{"compound": "bare, unpassivated (001) surface of the monoclinic polymorph of HfO2", "system": "surface Hf atom (bonded to 6 O; 0.8 Å below the adsorbate-free surface's top heavy atom) beside intact adsorbed SiMe3Cl, surface coverage 0.95 nm⁻²", "method": "r2SCAN on r2SCAN+rVV10 geometries", "remark": "the surface is metastable, as it has a lower form; at best metastable, as a reacted form is lower; a bond of the surface opens", "ground-state q_Bader(Hf) [e]": 2.64, "net Bader charge of the core-ionized hafnium atom, core-hole charge included [e]": 2.77}